Computed values

Within DFT (r2SCAN), a Zn atom (bonded to 4 O; 3.15 Å from the defect) at an O vacancy (charge +2; the missing O was bonded to 4 In; nearest metals In at 2.3 Å, In at 2.5 Å, In at 2.7 Å, In at 2.8 Å and Zn at 3.1 Å) in amorphous oxide of In and Zn in the atomic ratio 1:1 (remark: not checked against measurements; a learned potential made the glass; includes a lasting rearrangement of the glass; without the cell's charged background, about 0.2 eV higher per unit of positive charge; with the core hole its sign may differ) is found to have an initial-state Zn 1s binding-energy shift (relative to its element's mean in the defect-free film) of 0.50 eV and an initial-state Zn 1s binding-energy shift (relative to the same atom without the defect) of 0.21 eV.
Within RPBE//r2SCAN+rVV10, the reaction O-SiH3* + H2O → O-SiH2(OH)* + H2 (co-reactant's ligand exchange; following O-H* + SiH3(NiPr2) → O-SiH3* + HNiPr2; the grafted Si is bonded to two O of the surface) on hydroxylated monoclinic HfO2(-111), with 2.3 terminal OH and 2.3 bridging OH per nm² (1.31 nm² cell) (remark: not checked against measurements; a state may be no true minimum) is found to have a reaction energy (from the separated reactants to the adsorbed products, before desorption) of -1.25 eV and a desorption energy of the gaseous product of -0.06 eV.
Within DFT (LDA), rutile TiO2 with 1 Ti replaced by Ga and 1 by V in a supercell of 16 formula units (most stable configuration found, cell and ions fully relaxed, Cm symmetry, ideal rutile axes (a ≤ b)) (remark: the same calculation in PBEsol on the r2SCAN+rVV10 structure missed its lab check) is found to have an optical permittivity along a of 7.24, an optical permittivity along b of 7.24 and an optical permittivity along c of 8.49.
The complex formed by substitutional sulfur on the nitrogen site and substitutional cadmium on the gallium site (S_N–Cd_Ga) in wurtzite GaN (P63mc) (charge +1, spin 1/2, about C1 symmetry, nucleus: N with 3 Ga at 1.90 to 1.92 Å and 1 Cd at 2.10 Å, 3.63 Å from the atom with the most spin) was studied in hybrid DFT (HSE06), where its isotropic ¹⁴N hyperfine coupling a equals 2.23 MHz, its axial ¹⁴N hyperfine coupling b (A∥ = a + 2b) equals 4.02 MHz, its quadrupole coupling eQVzz/h of ¹⁴N equals -0.94 MHz, its field-gradient asymmetry η equals 0.81, its net spin on the atom (in its Voronoi cell) equals 0.075 electrons and its net s spin on the atom (in its PAW sphere) equals 0.002 electrons.
Within rev-vdW-DF2//r2SCAN+rVV10, the reaction Al* + 3 F* + 2 CH3CN(g) → Al vacancy + AlF3(CH3CN)2(g) at a top Al atom (originally bonded to 6 F) on α-AlF3(01-12) at its sixfold site (1.92 nm² cell) (remark: not checked against measurements) is found to have an overall reaction energy per atom removed of 3.09 eV.
the reaction 151/5 CuAl(s) + Cu(hfac)(cod)(g) → 52/15 Cu9Al4(s) + 2/3 Al2O3(s) + 13/4 Al4C3(s) + 2 AlF3(s) + 13/4 CH4(g) (cod: 1,5-cyclooctadiene, hfac: hexafluoroacetylacetonate) was studied in optB88-vdW//rev-vdW-DF2 (remark: this method missed its lab check, putting depositions too far uphill), where its electronic reaction energy equals -30.02 eV, its reaction free energy with each gas at 1 bar (200 °C) equals -31.08 eV, its reaction free energy with each gas at 1 bar (300 °C) equals -31.18 eV and its reaction free energy with each gas at 1 bar (400 °C) equals -31.31 eV.
Within DFT-PBEsol, the band of the Si-O stretch of O bonded to Mo and Si (mixed with the Si-O stretch of OH bonded to Si; Mo-O stretch of O bonded to Mo and Si; one mode per cell) at the reacting site after the step O-MoCl4* + N2H4 → O-MoCl3(NHNH2)* + HCl (earlier: MoCl5 binds at O-H and loses Cl as HCl) on α-cristobalite SiO2(101) with 4.9 single silanols per nm² (1.6 nm² cell) (remark: such values missed their lab check in r2SCAN+rVV10; the product may have lower forms) is found to have a harmonic wavenumber of 980 cm-1.
Within HISS, F_O in amorphous In-Ga-Zn-O (In:Ga:Zn = 2:3:1) (O site originally coordinated by two Ga at 1.85 and 2.02 Å and one In at 2.09 Å) (remark: a learned potential made the glass; not checked against measurements; one site in one model) is found to have a Fermi level, counted upwards from the conduction band minimum, at which the ion takes two electrons and parts into a neutral O vacancy and a distant ion (charge +1) of 0.18 eV.
Within hybrid DFT (HSE06), substitutional gold on the gallium site (Au_Ga) in β-Ga2O3 (neutral defect on the octahedrally coordinated Ga site) is found to have an on-site force constant of Au (softest direction) of 16.8 eV/Å², an on-site force constant of Au (intermediate direction) of 39.2 eV/Å² and an on-site force constant of Au (stiffest direction) of 40.7 eV/Å².
Within DFT (r2SCAN), an In atom (bonded to 6 O; 3.51 Å from the defect) at an O vacancy holding two H (charge 0; as two H on metals; the missing O was bonded to 2 In and 2 Ga; nearest metals Ga at 1.8 Å, In at 2.3 Å, Ga at 2.5 Å, In at 2.6 Å and Ga at 3.5 Å) in amorphous oxide of In and Ga in the atomic ratio 3:1 (remark: not checked against measurements; a learned potential made the glass; with the core hole its sign may differ) is found to have an initial-state In 1s binding-energy shift (relative to its element's mean in the defect-free film) of -0.32 eV and an initial-state In 1s binding-energy shift (relative to the same atom without the defect) of 0.06 eV.
a near-interface Si dangling bond with two O and one Si back-bonds at SiO2 on Si(110) (1.4 Å into the amorphous SiO2 from interface 1, total charge 0, reaction: Si-H + NH3 → Si-NH2 + H2) was studied in HISS (remark: one path at one site in one model; an end point may not be fully relaxed; not checked against measurements), where its energy of the final state relative to the neutral passivated site alone and NH3 in the gas equals -0.20 eV.
Within DFT (r2SCAN), the complex formed by substitutional titanium on the hafnium site and substitutional fluorine on the oxygen site (Ti_Hf–F_O) in ordered Hf0.5Zr0.5O2 (Pc) (polar orthorhombic phase, alternating Hf/Zr (001) layers, charge state +1, O site coordinated by 2 Hf (2.04–2.13 Å) and 1 Zr (2.17 Å)) (remark: such values missed their lab check) is found to have an initial-state O 1s binding-energy shift from the perfect crystal (one atom 5.0 Å from the defect's centre) of 0.29 eV.
Within DFT (r2SCAN), substitutional iron on the hafnium site (Fe_Hf) in HfSiO4 (I41/amd) (net magnetization 7 μB (q = +1), 6 μB (q = 0), metastable geometry for q = 0) (remark: one charge would lose its carrier to a band; depends on the cell's size) is found to have a mass-weighted displacement ΔQ between the charge states (+1/0) of 1.71 amu^½ Å and a largest displacement of an atom between the charge states (+1/0) of 0.18 Å.
An In atom (bonded to 5 O; to 6 O without the defect; 2.47 Å from the defect) at an O vacancy (charge +2; the missing O was bonded to 3 In and 1 Ga; nearest metals In at 2.2 Å, In at 2.3 Å, In at 2.5 Å, Ga at 2.6 Å and Ga at 3.1 Å) in amorphous In-Ga-Zn oxide (In:Ga:Zn = 2:1:3) was studied in DFT (r2SCAN) (remark: such values missed their lab check, which had only other elements; a learned potential made the glass), where its quadrupole coupling C_Q of ¹¹⁵In equals 121 MHz and its field-gradient asymmetry η equals 0.64.
An O atom (neighbours Ga at 1.82 Å (which has 4 O), Zn at 1.99 Å (4 O), In at 2.10 Å (5 O); 2.57 Å from the defect) at an O vacancy (charge +2; the missing O was bonded to 2 In and 1 Ga; nearest metals In at 1.4 Å, In at 2.5 Å, Zn at 2.9 Å, Ga at 3.0 Å and Zn at 3.3 Å) in a-InGaZnO (In:Ga:Zn = 5:1:3) was studied in DFT (r2SCAN) (remark: such values missed their lab check; a learned potential made the glass; includes a lasting rearrangement of the glass), where its quadrupole coupling C_Q of ¹⁷O equals 6.07 MHz and its field-gradient asymmetry η equals 0.19.
Within optB88-vdW//rev-vdW-DF2, the elementary step AlBrI3* → AlI3* + Br* on D0₂₃-type ZrAl3(110) with Al termination (remark: the same calculation in rev-vdW-DF2 missed its lab check; only an estimate, as no saddle converged; further bonds break past the saddle) is found to have an activation barrier from the adsorbed reactant of 0.61 eV.